Calculated properties

crystal & symmetry & functional & result \\
\hline
orthorhombic CsLi2Cd2F7 & Imm2 & HSE & computed band gap 5.62 eV \\
tetragonal NbRuRhSn & I-4m2 & r²SCAN & electrons per atom (filled shells, Sn 5s) 1.2; band centre from the Fermi level (filled shells, Sn 5s) -9.14 eV; electrons per atom (filled shells, Sn 5p) 2.7; band centre from the Fermi level (filled shells, Sn 5p) -4.43 eV \\
TmAg2In & Fm-3m & r²SCAN & absorption of a small sphere in water (400 to 700 nm) 18 μm²/μm³; absorption of a small sphere in water (700 to 1350 nm) 5.9 μm²/μm³ \\
YTi2Nb & P4/mmm & r²SCAN & volume 21.1 Å³/atom \\
tetragonal Sr3Fe2RhO9 & P4/mmm & r²SCAN+U & magnetic moment 0.67 μB/atom \\
trigonal CrV2Se4S2 & P3m1 & r²SCAN with spin–orbit coupling & magnetic anisotropy constant -0.74 MJ/m³; magnetic anisotropy energy -0.28 meV per magnetic atom \\
rhombohedral BaAl2Sb2 & R-3m & r²SCAN+rVV10 & resistivity times mean free path along worst axis 857 ×10⁻¹⁶ Ω m² \\
hexagonal La6PtGa2 & P-62m & r²SCAN & formation energy -0.61 eV/atom \\
monoclinic C6H6N2O4 & Pc & r²SCAN+rVV10 shifted to the HSE06 gap & refractive index at 589 nm (at 6° from a) 1.69; refractive index at 589 nm (along b) 1.69; refractive index at 589 nm (nearly perpendicular to the ab plane) 1.91 \\
monoclinic Ag2HgI3Br & Cm & r²SCAN+rVV10 & energy above hull 23 meV/atom; cohesive energy 2.17 eV/atom; density 5.93 g/cm³; formation energy with spin-orbit coupling -0.313 eV/atom \\
orthorhombic Li2Se2O7 & Pnma & r²SCAN shifted to the HSE06 gap & refractive index at long wavelengths 1.67; electronic permittivity 2.80; refractive index at 589 nm 1.69; birefringence at long wavelengths 0.012; birefringence at 589 nm 0.011; Abbe number 46 \\
YAgZn4 & P6/mmm & r²SCAN & states at the Fermi level 0.42 per eV per atom \\
trigonal CsMnPuF6 & P312 & r²SCAN+U & volume 21.9 Å³/atom \\
tetragonal Eu2Be2GeO7 & P-421m & r²SCAN & hole mass (in the ab plane) 26 m_e; hole mass (along c) 42 m_e \\
Au2GeBi & R3m & r²SCAN & width of hyperbolic range 0.00 eV; mean interband ε2 from 800 to 2500 nm 58 \\
tetragonal CaIn2Ga2 & I4/mmm & r²SCAN & states at the Fermi level 0.24 per eV per atom \\
triclinic RbSiSe3 & P-1 & r²SCAN+rVV10 & electrons per atom (filled shells, Rb 4p) 6.0; band centre from the valence band top (filled shells, Rb 4p) -10.42 eV; electrons per atom (filled shells, Si 3p) 2.3; electrons per atom (filled shells, Se 4p) 4.5; band centre from the valence band top (filled shells, Se 4p) -2.18 eV \\
Zr3BP & Cmcm & r²SCAN & formation energy -0.99 eV/atom \\
monoclinic NaEuO2 & C2/c & r²SCAN & magnetisation 1.21 T; spin polarisation at Fermi level 100 % \\
monoclinic YRhSi & P21/c & r²SCAN & colour CIELAB (L*) 74; colour CIELAB (a*) 1; colour CIELAB (b*) -1; colour CIELAB (C*) 2 \\
orthorhombic Zr6Au5In & Immm & r²SCAN & electrons per atom (filled shells, In 5p) 2.6; band centre from the Fermi level (filled shells, In 5p) -2.72 eV \\
Sn3TeSe8 & R-3m & HSE & computed least direct gap 1.19 eV; computed band gap with spin-orbit coupling 0.30 eV; computed least direct gap with spin-orbit coupling 1.08 eV \\
triclinic C14H10O2 & P-1 & r²SCAN+rVV10 & mean Bader basin volume (C) 10.0 Å³; mean Bader basin volume (H) 6.5 Å³; mean Bader basin volume (O) 16.1 Å³ \\
triclinic BaZn2(BO3)2 & P-1 & r²SCAN & bulk modulus 79 GPa \\
triclinic Ra2V3HP6O22 & P-1 & r²SCAN+U & formation energy -2.68 eV/atom \\
Ba2Au3Ge5 & Ibam & r²SCAN & formation energy -0.50 eV/atom \\
Y5Rh6Zn & Immm & r²SCAN & field gradient Vzz (Zn) 1.31 ×10²¹ V/m²; field gradient's asymmetry (Zn) 0.41; quadrupole coupling size (Zn) 3.86 MHz; highest NQR line (Zn) 1.12 MHz \\
tetragonal HfFe2Pd9 & P4/mmm & r²SCAN & states at the Fermi level per eV per atom of its element (Hf 5d) 0.29; states at the Fermi level per eV per atom of its element (Fe 3d) 0.31; states at the Fermi level per eV per atom of its element (Pd 4d) 0.30 \\
monoclinic Pd2Pt3Cu & C2/c & r²SCAN & resistivity times mean free path along worst axis 11.8 ×10⁻¹⁶ Ω m² \\
tetragonal Na2ZnGeS4 & I-4 & HSE & computed least direct gap 3.65 eV; computed band gap with spin-orbit coupling 3.65 eV \\
tetragonal ScRh2Ge2 & I4/mmm & r²SCAN & electrons per atom (filled shells, Ge 4p) 2.9; band centre from the Fermi level (filled shells, Ge 4p) -4.12 eV \\
C14 HoMg2 & - & r²SCAN & resistivity times mean free path along worst axis 18.1 ×10⁻¹⁶ Ω m² \\